Computed values

Task: estimate the ωB97X-D3(BJ) result for the gas-phase ligand exchange AlH(CH3)2 + TiCl4 → AlH(CH3)Cl + Ti(CH3)Cl3.
Answer: reaction entropy at 298 K and 1 bar 12.7 J/(mol K) and zero-point contribution to the reaction enthalpy 0.0 kJ/mol

Q: What does ωB97X-D3(BJ) give for the bimolecular gas-phase abstraction step GeH3 + NbCl5 → GeH3Cl + NbCl4?
A: The reaction entropy at 298 K and 1 bar is 19.6 J/(mol K) and the zero-point contribution to the reaction enthalpy is 7.1 kJ/mol.

Task: estimate the ωB97X-D3(BJ) result for the gas-phase oxidative addition PtCl2(CO)2 + SiHCl3 → PtH(SiCl3)Cl2(CO)2.
Answer: reaction entropy at 298 K and 1 bar -164.2 J/(mol K) and zero-point contribution to the reaction enthalpy 2.8 kJ/mol

Q: What does ωB97X-D3(BJ) give for the protonolysis reaction MoO2F2(g) + H2O2(g) → MoO2(OOH)F(g) + HF(g)?
A: The reaction entropy at 298 K and 1 bar is -17.4 J/(mol K) and the zero-point contribution to the reaction enthalpy is -4.9 kJ/mol.

Task: estimate the ωB97X-D3(BJ) result for the gas-phase protolysis SiI(OCH3)3 + HI → SiI2(OCH3)2 + CH3OH.
Answer: reaction entropy at 298 K and 1 bar 14.8 J/(mol K) and zero-point contribution to the reaction enthalpy 10.3 kJ/mol

Q: What does ωB97X-D3(BJ) give for the ligand redistribution TaH3Cl2(g) + SiH4(g) → TaH4Cl(g) + SiH3Cl(g)?
A: The reaction entropy at 298 K and 1 bar is 20.1 J/(mol K) and the zero-point contribution to the reaction enthalpy is -5.1 kJ/mol.

Task: estimate the ωB97X-D3(BJ) result for the gas-phase protonolysis RuOF4 + CH3CH(CH3)OH → RuO(CH3CH(CH3)O)F3 + HF.
Answer: reaction entropy at 298 K and 1 bar -29.3 J/(mol K) and zero-point contribution to the reaction enthalpy -5.7 kJ/mol

Task: estimate the ωB97X-D3(BJ) result for the gas-phase protolysis Hf(N(CH3)2)3Cp + N2H4 → Hf(N(CH3)2)2(NH2NH)Cp + HN(CH3)2.
Answer: reaction entropy at 298 K and 1 bar -2.9 J/(mol K) and zero-point contribution to the reaction enthalpy 2.1 kJ/mol

Q: What does ωB97X-D3(BJ) give for the gas-phase oxidative addition Ru(C2H5)Cp(CO) + HF → RuH(C2H5)CpF(CO) (remark: a species has a lower, rearranged form; the path may end in a higher isomer of the product)?
A: The reaction entropy at 298 K and 1 bar is -135.7 J/(mol K) and the zero-point contribution to the reaction enthalpy is 7.9 kJ/mol.

Q: What does ωB97X-D3(BJ) give for the ligand redistribution TiH2Br2(g) + BH3(g) → TiH3Br(g) + BH2Br(g)?
A: The reaction entropy at 298 K and 1 bar is 10.5 J/(mol K) and the zero-point contribution to the reaction enthalpy is -3.0 kJ/mol.

Q: What does ωB97X-D3(BJ) give for the insertion channel of the gas-phase SiF2 + Sn(CH3)4 reaction leading to Sn(SiF2CH3)(CH3)3?
A: The reaction entropy at 298 K and 1 bar is -147.8 J/(mol K) and the zero-point contribution to the reaction enthalpy is 8.4 kJ/mol.

Task: estimate the ωB97X-D3(BJ) result for the ligand redistribution WOF4(g) + AlI3(g) → WOF3I(g) + AlFI2(g).
Answer: reaction entropy at 298 K and 1 bar 24.5 J/(mol K) and zero-point contribution to the reaction enthalpy -0.5 kJ/mol

Q: What does ωB97X-D3(BJ) give for the bimolecular gas-phase abstraction step SiCl3 + WBr5 → SiBrCl3 + WBr4?
A: The reaction entropy at 298 K and 1 bar is -14.4 J/(mol K) and the zero-point contribution to the reaction enthalpy is 1.6 kJ/mol.

Q: What does ωB97X-D3(BJ) give for the ligand redistribution SiHCl3(g) + SiF4(g) → SiHCl2F(g) + SiClF3(g)?
A: The reaction entropy at 298 K and 1 bar is 21.0 J/(mol K) and the zero-point contribution to the reaction enthalpy is -0.4 kJ/mol.

Task: estimate the ωB97X-D3(BJ) result for the gas-phase protolysis Pt(CH3)3Cp + HCOOH → Pt(HCOO)(CH3)3 + CpH.
Answer: reaction entropy at 298 K and 1 bar -0.4 J/(mol K) and zero-point contribution to the reaction enthalpy -2.7 kJ/mol

Task: estimate the ωB97X-D3(BJ) result for the gas-phase ligand exchange Pt(CH3)3Cp + Zn(C2H5)2 → Pt(C2H5)(CH3)2Cp + Zn(C2H5)(CH3).
Answer: reaction entropy at 298 K and 1 bar -12.8 J/(mol K) and zero-point contribution to the reaction enthalpy 0.2 kJ/mol